- rhombohedral CrTe2F (R-3m, No. 166): r2SCAN+rVV10 formation enthalpy -0.64 eV per atom